{"formula": "near-interface Si dangling bond (three N neighbours) with an extra H, Si3N4 on polar-face Al0.25Ga0.75N", "case": "5.1 Å into amorphous Si3N4 from interface 2 (N face, (000-1), of Al0.25Ga0.75N)", "xc": "HSE06", "remark": "one site in one model; a lower structure may be missing; the defect moves or rebonds away from this site; not checked against measurements", "energy gained by binding H, relative to interstitial H 5.7 Å into a-Si3N4, for EF at the Al0.25Ga0.75N conduction-band edge [eV]": 0.46}